Calculations on Au3Pd [I4/mmm] with DFT-r2SCAN yield a volume per atom of 16.8 Å³/atom.